Simulation summary

- a-Al2O3 with OH coverage of 7.2 nm⁻², surface Al atom (bonded to 5 O; 1.9 Å below the adsorbate-free surface's top heavy atom) beside intact adsorbed CF2, adsorbed at an areal density of 0.90/nm²: HSE06 ΔSCF on r²SCAN+rVV10 geometries (remark: its lab check passed, but had no case like this; one small patch, and a learned potential made the glass; the surface is metastable, as it has a lower form; its calibration, in a metal, may not carry over; at best metastable, as a reacted form is lower; a bond of the surface opens) Al 2p3/2 BE (vs. E_vac of the adsorbate-free surface, one-point calibration to experiment) 79.67 eV